{"formula": "PbSn2ZnS4", "sg": "P2/m", "xc": "HSE", "DOS near EF (about ±0.2 eV) [states/eV per atom]": 0.031}
{"formula": "CuNi", "sg": "P3m1", "case": "at 2 gigapascals", "xc": "GGA-PBEsol", "DOS near EF (about ±0.2 eV) [states/eV per atom]": 1.138, "⟨vF⟩ [10⁵ m/s]": 2.514, "electron spin polarization in an energy window around EF [%]": -60.68, "maximum atom-resolved spin moment [μB]": 0.418}
{"formula": "Rh2Nb", "sg": "Fd-3m", "xc": "HSE", "DOS near EF (about ±0.2 eV) [states/eV per atom]": 1.122}
{"formula": "Ag8Ga", "sg": "I4/mmm", "xc": "GGA-PBEsol", "remark": "doubtful", "DOS near EF (about ±0.2 eV) [states/eV per atom]": 0.300}
{"formula": "In3PAs2", "sg": "P4/mmm", "case": "in the In3PSb2 lattice", "xc": "DFT-LDA", "DOS near EF (about ±0.2 eV) [states/eV per atom]": 0.683}
{"formula": "CeSi2", "sg": "I41/amd", "xc": "HISS", "DOS near EF (about ±0.2 eV) [states/eV per atom]": 0.871}
{"formula": "Ni2CoCuSn4", "sg": "P-3m1", "xc": "AM05", "DOS near EF (about ±0.2 eV) [states/eV per atom]": 0.615}
{"formula": "GeBi2Se2Te2", "sg": "R-3m", "xc": "DFT-LDA", "DOS near EF (about ±0.2 eV) [states/eV per atom]": 0.380}